DFT results

[LDA+SOC] Fe2NbV3 [P4/mmm, No. 123]: computed band-gap energy = 0.00 eV